Simulation summary

With r2SCAN+rVV10, we obtain for triclinic Ag₁₈Bi₅IrSe₁₈ (P1, #1) a D_calc of 7.79 g/cm3, a formation energy with respect to competing phases of 86 meV atom⁻¹ and an atomization energy per atom of 3.15 eV per atom. With r²SCAN, we obtain for the (10-10) surface of rhombohedral NaNbO₆Sr₃ (R-3c, #167) a surface energy of 1.13 J m-2. With r²SCAN, we obtain for the (0 0 1) surface of monoclinic thorium tellurite (Th(TeO₃)₂) (P2₁/c, #14) a surface energy of 0.58 J m-2. With r²SCAN, we obtain for MgMnTiS4 (Imma) a D_calc of 3.03 g/cm3, a formation energy with respect to competing phases of 67 meV atom⁻¹, an atomization energy per atom of 4.44 eV per atom and a DOS at the Fermi level of 0.21 per eV per atom. Calculations on the (10-11) surface of trigonal O₆Ru₂Sr (P-31m, #162) with r²SCAN yield a surface energy of 0.88 J m-2. Calculations on triclinic Ga₈O₂₈Si₇Sn (P1, #1) with a fit to the RPA's screening (on r2SCAN's bands) yield a screening parameter of 1.42 Å⁻¹. Calculations on ScPt2 (I41/amd) with r²SCAN yield a bulk modulus of 188 GPa. Calculations on monoclinic Bi₂O₁₀SeTe₂ (C2/c, #15) with r²SCAN yield an elongation of the crystal's equilibrium form of 1.573, a particle flatness (Wulff model) of 1.19, a fraction of the Wulff shape covered by the predominant {hkl} family of 36 %, a surface energy weighted by Wulff facet area fractions of 0.35 J m-2, a formation energy of a 5-nanometer particle of -1.071 eV per atom and an equilibrium morphology sphericity of 0.88. With r2SCAN+rVV10, we obtain for a neutral S vacancy in La4TeS3 (P63/mmc) (S-rich) a formation energy of 5.26 eV. Calculations on the (1 0 1) surface of tetragonal Ag₈In₄Sr (I4/mmm, #139) with r²SCAN yield a r²SCAN adsorption energy E_ads of molecularly adsorbed H₂ of -0.10 eV. With r²SCAN, we obtain for CaAgF5 (P-1) a largest atom-resolved magnetic moment of 0.97 μB, a saturation magnetic polarisation J_s of 0.00 T and an energy of the lowest non-ferromagnetic order relative to the ferromagnetic state of -9 meV per magnetic atom. Calculations on monoclinic CoF₃H (P2₁/c, #14) with r2SCAN+rVV10 yield a D_calc of 3.90 g/cm3, a formation energy with respect to competing phases of 58 meV atom⁻¹ and an atomization energy per atom of 3.97 eV per atom. With r²SCAN, we obtain for MgBeSi2N4 (I-4) a computed bandgap of 3.86 eV. With r²SCAN, we obtain for orthorhombic IrNbZn (Pnma, #62) a surface energy weighted by Wulff facet area fractions of 1.867 J m-2, a fraction of the Wulff shape covered by the predominant {hkl} family of 26 %, a particle flatness (Wulff model) of 1.26, an elongation of the crystal's equilibrium form of 1.02, an equilibrium morphology sphericity of 0.94 and a formation energy of a 5-nanometer particle of -0.157 eV per atom. With r²SCAN, we obtain for rhombohedral O₆Rb₂TeTi (R3, #146) a magnetic moment of 0.00 Bohr magnetons per atom. Calculations on rhombohedral H₉Na₃Pd₄ (R-3m, #166) with r²SCAN yield a D_calc of 5.48 g/cm3, a formation energy with respect to competing phases of 27 meV atom⁻¹, an atomization energy per atom of 2.79 eV per atom and a DOS at the Fermi level of 0.11 per eV per atom. With RPBE, we obtain for the (1 0 3) surface of tetragonal Fe₂Ge₂Y (I4/mmm, #139) an E_ad of H using RPBE of 0.20 eV, a ΔE_OH* (RPBE) of -0.56 eV and an E_ads(H) − E_ads(OH) (RPBE) of 0.76 eV. With r²SCAN, we obtain for Li3Cu3Al2 (R3m) a bulk modulus of 73 GPa. Calculations on the (2 0 1) surface of orthorhombic LaPd₃Pt₂ (Cmmm, #65) with LDA yield a WF of 4.76 eV. With r²SCAN, we obtain for interstitial He in orthorhombic IrO₄Ti (Cmmm, #65) a He–host binding energy for a single guest atom of -1.78 eV, an excess volume of the cell with one added He atom over the pristine cell of 1.8 Å3 and a change in the cell's net magnetic moment due to a single helium interstitial of 1.41 μB. Calculations on the (31-2) surface of Fe5Sn (C2/m) with r²SCAN yield a surface energy of 1.95 J m-2. With RPBE, we obtain for the (012) surface of MoMn3B4 (Pm) an E_ad of H using RPBE of -0.464 eV, a ΔE_CO* (RPBE) of -1.37 eV and an E_ads(H) − E_ads(CO) (RPBE) of 0.90 eV. With r2SCAN+rVV10, we obtain for rhombohedral AlCdSbTe (R3m, #160) an enthalpy of formation of -0.36 eV per atom. With HSE06, we obtain for monoclinic Gd₈Nb₇O₃₂Ta (C2, #5) a computed bandgap of 5.27 eV.